Within r2SCAN meta-GGA, Pd<sub>3</sub>Li<sub>2</sub>Ge (P-3m1) is found to have a per-atom electron population of the occupied Pd(4d) states of 9.4, a Pd 4d-band center vs. E<sub>F</sub> (occupied states) of -3.32 eV, a per-atom electron population of the occupied Ge(4s) states of 1.4, a Ge 4s-band center vs. E<sub>F</sub> (occupied states) of -9.57 eV, a per-atom electron population of the occupied Ge(4p) states of 3.0 and a Ge 4p-band center vs. E<sub>F</sub> (occupied states) of -4.08 eV.

HgCsSbTe<sub>3</sub> (Cmc2<sub>1</sub>) was studied in r2SCAN+rVV10, where its per-atom electron population of the occupied Cs(5p) states equals 6.0, its barycentre of the filled part of the Cs 5p band referenced to the valence band edge E<sub>v</sub> equals -8.75 eV, its per-atom electron population of the occupied Hg(5d) states equals 10, its barycentre of the filled part of the Hg 5d band referenced to the valence band edge E<sub>v</sub> equals -6.91 eV, its per-atom electron population of the occupied Sb(5s) states equals 1.9 and its barycentre of the filled part of the Sb 5s band referenced to the valence band edge E<sub>v</sub> equals -8.64 eV.

Within r2SCAN+rVV10, BaBi2F12 (P-1) is found to have a per-atom electron population of the occupied Ba(5p) states of 6.0, a barycentre of the filled part of the Ba 5p band referenced to the valence band edge E<sub>v</sub> of -8.17 eV, a per-atom electron population of the occupied Bi(6s) states of 0.9, a barycentre of the filled part of the Bi 6s band referenced to the valence band edge E<sub>v</sub> of -7.44 eV, a per-atom electron population of the occupied Bi(6p) states of 0.8 and a barycentre of the filled part of the Bi 6p band referenced to the valence band edge E<sub>v</sub> of -3.07 eV.

CuPtLa<sub>2</sub> (Amm2) was studied in r2SCAN meta-GGA, where its per-atom electron population of the occupied La(5d) states equals 2.2, its La 5d-band center vs. E<sub>F</sub> (occupied states) equals -2.16 eV, its per-atom electron population of the occupied La(4f) states equals 0.2, its La 4f-band center vs. E<sub>F</sub> (occupied states) equals -2.10 eV, its per-atom electron population of the occupied Pt(5d) states equals 8.9 and its Pt 5d-band center vs. E<sub>F</sub> (occupied states) equals -3.45 eV.

Within r2SCAN meta-GGA, SnZnP<sub>4</sub>O<sub>12</sub> (C2/c) is found to have a per-atom electron population of the occupied Zn(3d) states of 9.9, a barycentre of the filled part of the Zn 3d band referenced to the valence band edge E<sub>v</sub> of -5.15 eV, a per-atom electron population of the occupied Sn(5s) states of 1.9, a barycentre of the filled part of the Sn 5s band referenced to the valence band edge E<sub>v</sub> of -3.39 eV, a per-atom electron population of the occupied Sn(5p) states of 0.8 and a barycentre of the filled part of the Sn 5p band referenced to the valence band edge E<sub>v</sub> of -4.99 eV.

Mg<sub>2</sub>KRbP<sub>2</sub> (P4mm) was studied in r2SCAN+rVV10, where its per-atom electron population of the occupied Rb(4p) states equals 6.0, its barycentre of the filled part of the Rb 4p band referenced to the valence band edge E<sub>v</sub> equals -11.59 eV, its per-atom electron population of the occupied K(3p) states equals 6.0, its barycentre of the filled part of the K 3p band referenced to the valence band edge E<sub>v</sub> equals -14.51 eV, its per-atom electron population of the occupied P(3p) states equals 5.0 and its barycentre of the filled part of the P 3p band referenced to the valence band edge E<sub>v</sub> equals -1.32 eV.

Within r2SCAN+rVV10, C<sub>15</sub>H<sub>18</sub>O<sub>3</sub>S<sub>2</sub> (Cc) is found to have a per-atom electron population of the occupied S(3p) states of 2.7 and a barycentre of the filled part of the S 3p band referenced to the valence band edge E<sub>v</sub> of -4.35 eV.

KLaFe(CN)<sub>6</sub> (potassium lanthanum hexacyanoferrate(II)) (P-31c) was studied in r2SCAN meta-GGA, where its per-atom electron population of the occupied Fe(3d) states equals 6.8, its barycentre of the filled part of the Fe 3d band referenced to the valence band edge E<sub>v</sub> equals -1.42 eV, its per-atom electron population of the occupied C(2p) states equals 2.4, its barycentre of the filled part of the C 2p band referenced to the valence band edge E<sub>v</sub> equals -3.78 eV, its per-atom electron population of the occupied N(2p) states equals 3.7 and its barycentre of the filled part of the N 2p band referenced to the valence band edge E<sub>v</sub> equals -3.40 eV.

Within r2SCAN meta-GGA, Ba3SrB24 (P4/mmm) is found to have a per-atom electron population of the occupied Ba(5p) states of 5.9, a Ba 5p-band center vs. E<sub>F</sub> (occupied states) of -12.32 eV, a per-atom electron population of the occupied B(2p) states of 2.5 and a B 2p-band center vs. E<sub>F</sub> (occupied states) of -4.11 eV.

Al<sub>2</sub>Pd<sub>8</sub>S (C2/m) was studied in r2SCAN meta-GGA, where its per-atom electron population of the occupied Pd(4d) states equals 9.3, its Pd 4d-band center vs. E<sub>F</sub> (occupied states) equals -2.96 eV, its per-atom electron population of the occupied Al(3p) states equals 2.0, its Al 3p-band center vs. E<sub>F</sub> (occupied states) equals -3.88 eV, its per-atom electron population of the occupied S(3p) states equals 4.3 and its S 3p-band center vs. E<sub>F</sub> (occupied states) equals -6.08 eV.

Within r2SCAN meta-GGA, In<sub>6</sub>Pt<sub>4</sub>Ca (P-6m2) is found to have a per-atom electron population of the occupied Pt(5d) states of 9.1, a Pt 5d-band center vs. E<sub>F</sub> (occupied states) of -3.41 eV, a per-atom electron population of the occupied In(5s) states of 1.1, an In 5s-band center vs. E<sub>F</sub> (occupied states) of -5.94 eV, a per-atom electron population of the occupied In(5p) states of 2.1 and an In 5p-band center vs. E<sub>F</sub> (occupied states) of -3.73 eV.

Within r2SCAN+rVV10, ZnGa<sub>2</sub>Te<sub>4</sub> (zinc gallium telluride) (P-42m) is found to have a per-atom electron population of the occupied Zn(3d) states of 10, a barycentre of the filled part of the Zn 3d band referenced to the valence band edge E<sub>v</sub> of -6.91 eV, a per-atom electron population of the occupied Ga(4s) states of 1.2, a barycentre of the filled part of the Ga 4s band referenced to the valence band edge E<sub>v</sub> of -6.98 eV, a per-atom electron population of the occupied Ga(4p) states of 1.9 and a per-atom electron population of the occupied Te(5s) states of 1.7.

Within r2SCAN meta-GGA, AlGa<sub>8</sub>Zn<sub>6</sub> (P-31m) is found to have a per-atom electron population of the occupied Zn(3d) states of 9.9, a Zn 3d-band center vs. E<sub>F</sub> (occupied states) of -7.89 eV, a per-atom electron population of the occupied Ga(4s) states of 1.4, a Ga 4s-band center vs. E<sub>F</sub> (occupied states) of -5.83 eV, a per-atom electron population of the occupied Ga(4p) states of 2.3 and a Ga 4p-band center vs. E<sub>F</sub> (occupied states) of -3.84 eV.

BiAuPd<sub>2</sub> (Fm-3m) was studied in r2SCAN meta-GGA, where its per-atom electron population of the occupied Pd(4d) states equals 9.4, its Pd 4d-band center vs. E<sub>F</sub> (occupied states) equals -2.78 eV, its per-atom electron population of the occupied Au(5d) states equals 9.7, its Au 5d-band center vs. E<sub>F</sub> (occupied states) equals -4.34 eV, its per-atom electron population of the occupied Bi(6s) states equals 1.8 and its Bi 6s-band center vs. E<sub>F</sub> (occupied states) equals -11.19 eV.

Within r2SCAN+rVV10, Sn(BF4)I (C2/m) is found to have a per-atom electron population of the occupied I(5p) states of 5.1, a barycentre of the filled part of the I 5p band referenced to the valence band edge E<sub>v</sub> of -1.13 eV, a per-atom electron population of the occupied F(2p) states of 5.5 and a barycentre of the filled part of the F 2p band referenced to the valence band edge E<sub>v</sub> of -4.86 eV.

Ta3V8Au (P3m1) was studied in r2SCAN meta-GGA, where its per-atom electron population of the occupied Ta(5d) states equals 4.0, its Ta 5d-band center vs. E<sub>F</sub> (occupied states) equals -1.83 eV, its per-atom electron population of the occupied V(3d) states equals 4.0, its V 3d-band center vs. E<sub>F</sub> (occupied states) equals -1.55 eV, its per-atom electron population of the occupied Au(5d) states equals 9.4 and its Au 5d-band center vs. E<sub>F</sub> (occupied states) equals -5.47 eV.